First-principles data

When Ge2 Ir1 Ni1 (No. 26) is calculated with DFT-r2SCAN, the mean Ni Bader volume is 12.1 Å^3, the mean Ir Bader volume is 18.3 Å^3 and the mean Ge Bader volume is 13.8 Å^3.

We ran r2SCAN+U on Eu1 Mo1 O8 P2 (No. 2) and found that its mean Eu Bader volume is 16.9 Å^3, its mean Mo Bader volume is 11.7 Å^3, its mean P Bader volume is 2.8 Å^3 and its mean O Bader volume is 14.9 Å^3.

When Ba2Zn7Ga (P-4m2) is calculated with DFT-r2SCAN, the mean Ba Bader volume is 26.7 Å^3, the mean Zn Bader volume is 20.6 Å^3 and the mean Ga Bader volume is 22.0 Å^3.

When morinite (NaCa$_2$Al$_2$(PO$_4$)$_2$(OH)F$_4$·2H$_2$O) is calculated with DFT-r2SCAN, the mean Na Bader volume is 8.2 Å^3, the mean Ca Bader volume is 11.6 Å^3, the mean Al Bader volume is 3.1 Å^3, the mean H Bader volume is 1.4 Å^3, the mean P Bader volume is 2.8 Å^3 and the mean O Bader volume is 14.7 Å^3.

We ran r2SCAN+rVV10 on KMgScS3 (P21/m) and found that its mean K Bader volume is 21.5 Å^3, its mean Mg Bader volume is 5.7 Å^3, its mean Sc Bader volume is 10.5 Å^3 and its mean S Bader volume is 34.6 Å^3.

We ran r2SCAN+U on Al1 Mn2 O9 Sr3 (No. 164) and found that its mean Sr Bader volume is 14.6 Å^3, its mean Mn Bader volume is 6.5 Å^3, its mean Al Bader volume is 3.2 Å^3 and its mean O Bader volume is 11.7 Å^3.

We ran DFT-r2SCAN on Rh2 Sc2 Zn15 (No. 166) and found that its mean Sc Bader volume is 12.6 Å^3, its mean Rh Bader volume is 18.5 Å^3 and its mean Zn Bader volume is 14.7 Å^3.

When Ac6 O12 Pu1 (No. 148) is calculated with r2SCAN+U, the mean Ac Bader volume is 22.6 Å^3, the mean Pu Bader volume is 14.6 Å^3 and the mean O Bader volume is 16.4 Å^3.

We ran r2SCAN+rVV10 on Ca5 Mg1 Se6 (No. 12) and found that its mean Ca Bader volume is 13.6 Å^3, its mean Mg Bader volume is 6.6 Å^3 and its mean Se Bader volume is 37.3 Å^3.

We ran r2SCAN+rVV10 on C$_{19}$H$_{13}$ClO$_2$ (No. 4) and found that its mean C Bader volume is 10.2 Å^3, its mean H Bader volume is 6.2 Å^3, its mean O Bader volume is 16.3 Å^3 and its mean Cl Bader volume is 30.0 Å^3.

We ran DFT-r2SCAN on Co3 Mn1 Ti2 (No. 65) and found that its mean Ti Bader volume is 9.6 Å^3, its mean Mn Bader volume is 11.9 Å^3 and its mean Co Bader volume is 15.3 Å^3.

When Pt6AuSn (P4/mmm) is calculated with DFT-r2SCAN, the mean Pt Bader volume is 16.6 Å^3, the mean Au Bader volume is 15.9 Å^3 and the mean Sn Bader volume is 13.0 Å^3.

When Cl6 Mg1 Na1 V1 (No. 163) is calculated with r2SCAN+U, the mean Na Bader volume is 9.6 Å^3, the mean Mg Bader volume is 5.5 Å^3, the mean V Bader volume is 9.3 Å^3 and the mean Cl Bader volume is 30.8 Å^3.

When Cu1 Ir1 Sn1 Zr1 (No. 216) is calculated with DFT-r2SCAN, the mean Zr Bader volume is 13.2 Å^3, the mean Ir Bader volume is 23.0 Å^3, the mean Cu Bader volume is 13.5 Å^3 and the mean Sn Bader volume is 18.0 Å^3.

When Mg7 Pt4 Sr3 (No. 12) is calculated with DFT-r2SCAN, the mean Sr Bader volume is 19.6 Å^3, the mean Mg Bader volume is 9.9 Å^3 and the mean Pt Bader volume is 47.9 Å^3.

We ran DFT-r2SCAN on Ag10 Ga1 In6 (No. 162) and found that its mean Ag Bader volume is 19.8 Å^3, its mean In Bader volume is 19.6 Å^3 and its mean Ga Bader volume is 21.2 Å^3.

We ran DFT-r2SCAN on Pd3AuSb8 (R-3) and found that its mean Pd Bader volume is 19.9 Å^3, its mean Au Bader volume is 23.7 Å^3 and its mean Sb Bader volume is 25.0 Å^3.

When As8 Hf5 Sc3 (No. 166) is calculated with DFT-r2SCAN, the mean Sc Bader volume is 11.0 Å^3, the mean Hf Bader volume is 14.2 Å^3 and the mean As Bader volume is 26.8 Å^3.

We ran r2SCAN+U on CoFeCrO4 (P41) and found that its mean Co Bader volume is 8.6 Å^3, its mean Fe Bader volume is 9.6 Å^3, its mean Cr Bader volume is 7.4 Å^3 and its mean O Bader volume is 11.8 Å^3.

When Bi3 K3 Se8 U1 (No. 166) is calculated with r2SCAN+rVV10, the mean K Bader volume is 22.1 Å^3, the mean Bi Bader volume is 23.8 Å^3, the mean U Bader volume is 21.0 Å^3 and the mean Se Bader volume is 38.3 Å^3.

When Ca1 In6 Y1 (No. 123) is calculated with DFT-r2SCAN, the mean Ca Bader volume is 14.3 Å^3, the mean Y Bader volume is 17.5 Å^3 and the mean In Bader volume is 28.1 Å^3.

We ran DFT-r2SCAN on Ag6 Cu1 Mg5 (No. 71) and found that its mean Mg Bader volume is 6.2 Å^3, its mean Cu Bader volume is 14.3 Å^3 and its mean Ag Bader volume is 27.1 Å^3.

When YTiF7 (P21/c) is calculated with DFT-r2SCAN, the mean Y Bader volume is 11.8 Å^3, the mean Ti Bader volume is 6.5 Å^3 and the mean F Bader volume is 14.5 Å^3.

We ran DFT-r2SCAN on Al1 As2 O7 Rb1 (No. 2) and found that its mean Rb Bader volume is 25.6 Å^3, its mean Al Bader volume is 3.2 Å^3, its mean As Bader volume is 7.6 Å^3 and its mean O Bader volume is 15.5 Å^3.

When Hf6 Pd1 Te2 (No. 189) is calculated with DFT-r2SCAN, the mean Hf Bader volume is 17.9 Å^3, the mean Pd Bader volume is 23.9 Å^3 and the mean Te Bader volume is 29.1 Å^3.

When LiTl2AgS4 (I-4) is calculated with r2SCAN+rVV10, the mean Li Bader volume is 3.6 Å^3, the mean Tl Bader volume is 24.1 Å^3, the mean Ag Bader volume is 22.5 Å^3 and the mean S Bader volume is 30.0 Å^3.

When Cu3 Ir1 Sn4 Sr2 (No. 115) is calculated with DFT-r2SCAN, the mean Sr Bader volume is 19.3 Å^3, the mean Ir Bader volume is 26.6 Å^3, the mean Cu Bader volume is 18.2 Å^3 and the mean Sn Bader volume is 25.6 Å^3.

When Cu1 Fe2 Pd9 (No. 123) is calculated with DFT-r2SCAN, the mean Fe Bader volume is 10.7 Å^3, the mean Pd Bader volume is 15.4 Å^3 and the mean Cu Bader volume is 11.5 Å^3.

We ran DFT-r2SCAN on Au6 Ca5 Sc1 (No. 65) and found that its mean Ca Bader volume is 13.7 Å^3, its mean Sc Bader volume is 11.5 Å^3 and its mean Au Bader volume is 32.1 Å^3.

We ran DFT-r2SCAN on CuNiPdSe4 (Imma) and found that its mean Cu Bader volume is 15.3 Å^3, its mean Ni Bader volume is 10.7 Å^3, its mean Pd Bader volume is 15.5 Å^3 and its mean Se Bader volume is 23.6 Å^3.

We ran DFT-r2SCAN on Au1 Ga1 V2 (No. 129) and found that its mean V Bader volume is 12.2 Å^3, its mean Au Bader volume is 19.9 Å^3 and its mean Ga Bader volume is 16.9 Å^3.

We ran r2SCAN+U on Mn1 O3 Sn1 (No. 167) and found that its mean Mn Bader volume is 11.1 Å^3, its mean Sn Bader volume is 9.6 Å^3 and its mean O Bader volume is 12.8 Å^3.